RPBE//rev-vdW-DF2 predicts that transfer of a N(CH3)2 ligand from adsorbed Al(N(CH3)2)2(Cp) to the Al-terminated Ni2Al3(10-11) surface, leaving Al(N(CH3)2)(Cp)* (remark: this method puts whole depositions too far uphill; an adsorbate's ring lies on the surface, and has nearly left its metal) has a reaction energy with each species adsorbed separately of -0.49 eV. RPBE//rev-vdW-DF2 gives the reaction Hf(CpH)Cl* → HfCl* + CpH* on Hf/N-terminated HfN(100) (remark: this method puts whole depositions too far uphill) a reaction energy with each species adsorbed separately of 1.26 eV.